## HBr-covered GaAs(110) (2.2 HBr/nm², initially bare), removal of one surface atom as AsBr3(g), 1.35 nm² cell
RPBE//r2SCAN+rVV10 results
remark: not checked against measurements; an upper bound
energy cost of removal at the easiest site found, with any ligands abstracted from the surface: 3.79 eV

## ZrSi2 in Cmcm, vacancy-assisted niobium migration, on Zr's site, paired with a vacancy of Zr, axes c < a < b
r2SCAN meta-GGA results
net atomic charge of Nb from Bader analysis, lowest-energy state: 0.98 e
magnetic moment of Nb in the lowest-energy state: 0 μB
relaxation volume in the lowest-energy state: -14.3 Å³
shortest Nb–Si interatomic distance in the most stable configuration: 2.62 Å

## otherwise Cl-covered Ge(001)-2×1, reaction GaCl3(g) → GaCl2* + Cl* (dissociative adsorption) at the two atoms of one dimer (bare Ge and bare Ge), 2.56 nm² cell
RPBE//r2SCAN+rVV10 results
remark: r2SCAN+rVV10 missed its lab check on barriers; a higher saddle may lie on the way; a lower path may exist; the saddle covers only a later part of the step; the saddle covers only part of the step
activation energy of the reverse reaction: 0.14 eV

## clean strained-Si (001) surface (2×1, −3.0% in-plane strain), reaction Pb (adatom) + Si (top layer) → Pb (top layer) + Si (adatom) (incorporation of an adatom), 2.22 nm² cell
rev-vdW-DF2//r2SCAN+rVV10 results
remark: not checked against measurements
incorporation energy ΔE (exothermic negative): 0.42 eV

## HfZrO4 in Pc, Si on Hf's site next to a vacancy of Hf, polar orthorhombic phase, Hf and Zr in alternate (001) planes, charge -4, C1 symmetry
PBEsol at r2SCAN's lattice results
shortest Si–O bond length at the defect: 1.594 Å

## interstitial H in amorphous In-Ga-Zn oxide (In:Ga:Zn = 10:1:1), 177-atom sample no. 6, Fermi level at the conduction band minimum, against ½H2
HSE06 (relaxed in HSE06) results
remark: a learned potential made the glass; the activation energy is too high, to judge by measurements
combined formation (lowest) and long-range migration energy, E_f + Eb, in the +1 charge state: -0.31 eV

## gaseous BHCl, name: chlorohydridoboron
binary-encounter-Bethe (BEB) theory on G0W0 levels//ωB97X-D3(BJ) results
remark: not checked against measurements
⟨σ_ion v⟩ for Maxwellian electrons at kT_e = 2 eV: 1.8e-16 m³/s
⟨σ_ion v⟩ for Maxwellian electrons at kT_e = 3 eV: 1.3e-15 m³/s
⟨σ_ion v⟩ for Maxwellian electrons at kT_e = 5 eV: 8.3e-15 m³/s
⟨σ_ion v⟩ for Maxwellian electrons at kT_e = 10 eV: 4.2e-14 m³/s

## LuSi in Cmcm, interstitial lutetium
PBEsol + transition-state theory with r2SCAN vibrations results
remark: the same calculation in r2SCAN missed its lab check on diffusion in compounds; its lowest form is Lu on Si's site plus Si interstitial
lg D of the migrating defect in the [010] direction (b axis), D in cm² s⁻¹, 300 °C: -16.4

## a Si vacancy near the interface of SiO2 on relaxed Si0.25Ge0.75(001), 2.4 Å into the Si0.25Ge0.75 from interface 1, at a site bonded to 2 Ge + 2 Si, Fermi level at the VBM of Si0.25Ge0.75, against Si
r2SCAN meta-GGA results
remark: one site in one model; the defect moves or rebonds away from this site; its rebonding leaves an atom further out short of a bond; not converged with the cell's size; not checked against measurements
defect formation energy E_f for q = -3: 3.83 eV
defect formation energy E_f for q = -4: 4.48 eV

## AbC CbA-derived HfSSe/HfSe2 bilayer with the upper HfSSe layer translated by 5/6 of the long diagonal, S-Hf-Se from the bottom, sites lettered from the bottom, anions in capitals, strained to a common lattice, AbC AcB is at 1/3
r2SCAN+rVV10 results
remark: not checked against measurements
E_tot − E_tot(AbC AcB stacking): 38.50 meV per unit cell
distance from the top atomic plane of the lower layer to the bottom atomic plane of the upper layer: 3.441 Å
Δφ (electrostatic potential in vacuum, above minus below): -73.6 mV

## amorphous multicomponent oxide with In, Ga and Zn cations in a mole ratio of 1:3:6, Zn atom (bonded to 4 O; 1.91 Å from the defect) at an O vacancy with one H 3.6 Å away (charge -1; as H on metal; the missing O was bonded to 4 Zn; the metals nearest to the vacant site are Zn at 1.6 Å, In at 1.6 Å, Zn at 1.9 Å, Zn at 3.3 Å and Zn at 3.5 Å)
LAK on r2SCAN geometries results
remark: such values missed their lab check; a learned potential made the glass; metals trap two of the electrons, and in HSE06 such forms are almost never as stable as charge +1; the sign means little, as η is near 1
C_Q(⁶⁷Zn): -20.6 MHz

## Al2O3/Ge(001) stack, Al atom (bonded to 5 O at 1.77 to 2.07 Å; 3.6 Å from the defect's centre; 4.4 Å into the amorphous Al2O3 from the interface) at an O vacancy (charge 0; 3.5 Å into the amorphous Al2O3 from the interface) in a stack
HSE06 ΔSCF results
remark: atoms' shifts narrowly missed their lab check; one small model of the interface; the frozen core made Al's shifts 12% off in test molecules
core-level shift (CLS) of Al 2p from its mean binding energy inside the pristine (defect-free) amorphous Al2O3: -0.51 eV